{"compound": "Ta5Fe", "space_group": "P4/mmm", "system": "(101) surface, 6.0 Å film", "method": "r²SCAN", "density of states N(E) averaged over approximately E_F ± 0.2 eV [states/eV per atom]": 0.956, "spin polarisation near the Fermi level [%]": -8.21, "largest atomic spin magnetic moment [Bohr magnetons]": 2.295}
{"compound": "MgRh2Si", "space_group": "Cmcm", "system": "(001) surface, 10.5 Å film", "method": "PBEsol", "density of states N(E) averaged over approximately E_F ± 0.2 eV [states/eV per atom]": 0.446}
{"compound": "monoclinic Ba2SrTaO6", "space_group": "C2/m", "system": "(010) slab, 12.1 Å film", "method": "r²SCAN", "density of states N(E) averaged over approximately E_F ± 0.2 eV [states/eV per atom]": 1.022}
{"compound": "orthorhombic NbW4Mo", "space_group": "Cmm2", "system": "(100) slab, 9.5 Å film", "method": "PBEsol", "density of states N(E) averaged over approximately E_F ± 0.2 eV [states/eV per atom]": 0.815}
{"compound": "tetragonal MgZr", "space_group": "P4/nmm", "method": "HSE06", "density of states N(E) averaged over approximately E_F ± 0.2 eV [states/eV per atom]": 0.502, "average electron speed at the Fermi level [10⁵ m/s]": 4.981}
{"compound": "tetragonal LaAuN", "space_group": "P4/nmm", "system": "(100) slab, 5.5 Å film", "method": "HSE06", "density of states N(E) averaged over approximately E_F ± 0.2 eV [states/eV per atom]": 0.177}
{"compound": "MgPd3P", "system": "(010) film, about 8 Å thick (on the ordered crystal's own axes), with Zn for the outermost Mg", "method": "PBEsol", "density of states N(E) averaged over approximately E_F ± 0.2 eV [states/eV per atom]": 0.523}
{"compound": "orthorhombic SrMgPtGa2", "space_group": "Imm2", "method": "TM", "density of states N(E) averaged over approximately E_F ± 0.2 eV [states/eV per atom]": 0.542}
{"compound": "tetragonal SrLa2Ag", "space_group": "P4mm", "method": "r²SCAN", "density of states N(E) averaged over approximately E_F ± 0.2 eV [states/eV per atom]": 1.258}
{"compound": "triclinic Au2GeBi2", "space_group": "P-1", "system": "(010) slab, 12.0 Å film", "method": "HLE17", "density of states N(E) averaged over approximately E_F ± 0.2 eV [states/eV per atom]": 0.446}
{"compound": "monoclinic Ag2Te2Se", "space_group": "C2/m", "system": "(100) slab, 3.5 Å film", "method": "mBEEF", "density of states N(E) averaged over approximately E_F ± 0.2 eV [states/eV per atom]": 0.497}
{"compound": "orthorhombic ordered Hf0.5Zr0.5N", "space_group": "Pmmn", "system": "(010) slab, 6.8 Å film", "method": "PBEsol", "density of states N(E) averaged over approximately E_F ± 0.2 eV [states/eV per atom]": 0.331}
{"compound": "tetragonal W5RuIr4", "space_group": "P4/mmm", "system": "(110) slab, 7.8 Å film", "method": "r2SCAN+D3(BJ)-ATM+SOC", "density of states N(E) averaged over approximately E_F ± 0.2 eV [states/eV per atom]": 0.927}
{"compound": "orthorhombic TiPt5", "space_group": "Cmmm", "system": "(100) slab, 9.7 Å film", "method": "r2SCAN+SOC", "density of states N(E) averaged over approximately E_F ± 0.2 eV [states/eV per atom]": 0.783}
{"compound": "monoclinic Bi3Sb2Te2", "space_group": "C2/m", "system": "(110) slab, 8.5 Å film", "method": "BEEF-vdW", "density of states N(E) averaged over approximately E_F ± 0.2 eV [states/eV per atom]": 0.376}
{"compound": "monoclinic Ca5Pd2", "space_group": "C2/c", "system": "(001) slab, 7.6 Å film", "method": "r²SCAN", "density of states N(E) averaged over approximately E_F ± 0.2 eV [states/eV per atom]": 0.578}
{"compound": "tetragonal Ca4Mg", "space_group": "I4/m", "system": "(110) slab, 6.8 Å film", "method": "rev-vdW-DF2", "density of states N(E) averaged over approximately E_F ± 0.2 eV [states/eV per atom]": 1.340}
{"compound": "tetragonal SrPd2P4", "space_group": "I4/mmm", "system": "(100) slab, 6.9 Å film", "method": "HSE06", "density of states N(E) averaged over approximately E_F ± 0.2 eV [states/eV per atom]": 0.097}
{"compound": "rhombohedral Zr3TaC2N2", "space_group": "R-3m", "system": "(11-20) slab, 4.8 Å film", "method": "HSE06", "density of states N(E) averaged over approximately E_F ± 0.2 eV [states/eV per atom]": 0.303}
{"compound": "Ti4W", "space_group": "P21/m", "system": "(001) surface, 13.8 Å film", "method": "r2SCAN+SOC", "density of states N(E) averaged over approximately E_F ± 0.2 eV [states/eV per atom]": 1.316}
{"compound": "Sc6MnAs2", "system": "(10-10) film, about 12 Å thick (on the ordered crystal's own axes), with Ti for the outermost Sc", "method": "HSE03", "density of states N(E) averaged over approximately E_F ± 0.2 eV [states/eV per atom]": 0.382, "spin polarisation near the Fermi level [%]": 7.82, "largest atomic spin magnetic moment [Bohr magnetons]": 3.309}
{"compound": "monoclinic Mg2La3In4", "space_group": "C2/m", "system": "(010) slab, 7.4 Å film", "method": "r2SCAN+D3(BJ)", "density of states N(E) averaged over approximately E_F ± 0.2 eV [states/eV per atom]": 0.904}
{"compound": "orthorhombic La2Cu2O5", "space_group": "Pbam", "system": "(100) slab, 8.1 Å film", "method": "vdW-DF3-opt1", "density of states N(E) averaged over approximately E_F ± 0.2 eV [states/eV per atom]": 0.418}
{"compound": "Pt4CuSn", "space_group": "C2/m", "method": "HSE06", "density of states N(E) averaged over approximately E_F ± 0.2 eV [states/eV per atom]": 0.339}
{"compound": "EuFe2Si2", "space_group": "I4/mmm", "system": "(101) surface, 7.3 Å film", "method": "HSE06", "density of states N(E) averaged over approximately E_F ± 0.2 eV [states/eV per atom]": 0.327, "spin polarisation near the Fermi level [%]": 63.35, "largest atomic spin magnetic moment [Bohr magnetons]": 6.785}
{"compound": "tetragonal MgPt5Ag2", "space_group": "I4/mmm", "system": "(100) slab, 5.9 Å film", "method": "r²SCAN", "density of states N(E) averaged over approximately E_F ± 0.2 eV [states/eV per atom]": 0.846}
{"compound": "Os2B3", "space_group": "P63/mmc", "system": "(10-10) surface, 10.1 Å film", "method": "BEEF-vdW", "density of states N(E) averaged over approximately E_F ± 0.2 eV [states/eV per atom]": 0.283}
{"compound": "Ti2VGe2", "space_group": "P4/mbm", "method": "r²SCAN", "density of states N(E) averaged over approximately E_F ± 0.2 eV [states/eV per atom]": 0.529}
{"compound": "rhombohedral Mn3Ge2", "space_group": "R-3m", "method": "PBEsol", "density of states N(E) averaged over approximately E_F ± 0.2 eV [states/eV per atom]": 0.952, "spin polarisation near the Fermi level [%]": 69.86, "G_Hill [GPa]": 71.99, "E_VRH [GPa]": 190.5, "second-order elastic constant C11 [GPa]": 296.3, "second-order elastic constant C12 [GPa]": 176.4}
{"compound": "Sc2HfGa", "system": "(110) film, about 9 Å thick (on the ordered crystal's own axes)", "method": "PBEsol", "density of states N(E) averaged over approximately E_F ± 0.2 eV [states/eV per atom]": 1.242}
{"compound": "rhombohedral Au3Cu", "space_group": "R-3m", "method": "r²SCAN", "density of states N(E) averaged over approximately E_F ± 0.2 eV [states/eV per atom]": 0.275, "average electron speed at the Fermi level [10⁵ m/s]": 12.53}
{"compound": "tetragonal LaCoSb2", "space_group": "P4/nmm", "system": "(100) slab, 6.5 Å film", "method": "WC", "remark": "doubtful", "density of states N(E) averaged over approximately E_F ± 0.2 eV [states/eV per atom]": 1.075, "spin polarisation near the Fermi level [%]": -22.33}